{"compound": "(101) α-cristobalite SiO2 bearing 4.9 NH2 groups per nm²", "system": "etch step (*O)SiF3 + HF(g) + H2O(g) → *OH + H2O(g) + SiF4(g) (HF breaking the last Si-O back bond, with H2O as the proton's relay; once the site has reacted with 2 HF), simulation cell of 1.63 nm²", "method": "HSE06-D3(BJ)//r²SCAN+rVV10 with a ωB97M-V cluster correction", "remark": "not checked against measurements; the surface is metastable, as it has a lower form", "net energy change from isolated reactants to isolated products [eV]": 0.17, "ΔE (separated reactants → adsorbed products) [eV]": -0.69}
{"compound": "thermal ALD recipe for IrAl with Ir(CH2CHCH2)3 dosed before Al(CH3CH(CH2)CH3)3 on (110)-oriented, Al/Ir-terminated IrAl", "system": "doses: 10 Pa for 2 s then 100 Pa for 10 s, with 5 s purges", "method": "a mean-field microkinetic model on r²SCAN+rVV10//rev-vdW-DF2 (worse than guessing on published processes)", "remark": "this model missed its lab check; the model has no sink for the precursor's carbon, so any that stays limits growth; the cycles deposit an excess of the co-reactant's metal, with solid C favoured; the co-reactant alone keeps depositing its own metal", "net GPC (Al, 400 °C) [atoms/nm²]": 2.0}
{"compound": "bare TiN(100)", "system": "ordered monolayer of the phosphonic acid C11H23O3P (R-PO(OH)2 → RPO3H* + ½ H2, R = undec-10-enyl), 3.2 molecules per nm², 2 per cell", "method": "optB88-vdW on rev-vdW-DF2 geometries", "remark": "not checked against measurements", "reaction energy per molecule relative to the uncoated surface and gas-phase molecules (negative = favorable) [eV]": -4.31}
{"compound": "O_i at the fcc Ir asymmetric Σ75 (3 -4 0)/(2 -11 10) GB (52.2° misorientation)", "system": "ML-potential energy ranking 42 of 132 (1 = lowest energy), solute loading 0.9 atoms per nm²", "method": "PBEsol + SOC + Landauer transport", "remark": "the same calculation in r2SCAN missed its lab check on pure metals' clean boundaries", "solute-induced increase in specific grain boundary resistance [fΩ m²]": 0.052, "resistance-area product [fΩ m²]": 0.664, "R̄ (incident from (3 -4 0) grain) [%]": 56.5, "R̄ (incident from (2 -11 10) grain) [%]": 56.0, "Landauer conductance per unit area [×10¹⁵ S/m²]": 0.8469}
{"compound": "MoO2Br2* → MoOBr2* + O* on the Si-terminated tetragonal MoSi2(112) surface with 4.0 N(CH3)2/nm² preadsorbed", "system": "in-plane cell area 1.24 nm²", "method": "harmonic transition-state theory on RPBE//rev-vdW-DF2", "remark": "the surface itself rearranges; may be too fast, as any rise to the separated fragments isn't counted; the reactant is unbound in this method, so this means little", "lg(k_fwd/s⁻¹) at 200 °C": 9.8, "lg(k_fwd/s⁻¹) at 300 °C": 10.3, "lg(k_fwd/s⁻¹) at 400 °C": 10.7}
{"compound": "β-Si3N4(0001) with 6.0 NH2 and 6.0 NH per nm²", "system": "band of the symmetric C-H stretch of CH2 bonded to two C (one mode per cell) at the reacting site after the step N-H* + Si(nPr)(OMe)3 → N-Si(nPr)(OMe)2* + MeOH, 1.5 nm² cell", "method": "DFT (PBEsol)", "remark": "such values missed their lab check in r2SCAN+rVV10; the product may have lower forms", "ν̃_harm [cm^-1]": 2944}
{"compound": "gaseous Ge(GeH3)Cl3", "system": "name: trichloro(germyl)germane", "method": "binary-encounter-Bethe (BEB) theory on G0W0 levels//ωB97X-D3(BJ)", "remark": "not checked against measurements", "12 eV total electron ionisation (EI) cross-section [Å²]": 0.218, "15 eV total electron ionisation (EI) cross-section [Å²]": 2.63, "20 eV total electron ionisation (EI) cross-section [Å²]": 7.28, "30 eV total electron ionisation (EI) cross-section [Å²]": 13.3, "50 eV total electron ionisation (EI) cross-section [Å²]": 17.6, "70 eV total electron ionisation (EI) cross-section [Å²]": 18.0}
{"compound": "the reaction Ni(CH2CHCH2)2* → Ni(CH2CHCH2)* + CH2CHCH2* on Al/Ni-terminated NiAl(110) precovered with 2.1 CH2CHCH2 per nm²", "system": "0.94 nm² cell", "method": "RPBE//rev-vdW-DF2", "remark": "the reactant is unbound in this method, so this means little", "activation energy from the adsorbed reactant [eV]": 0.18}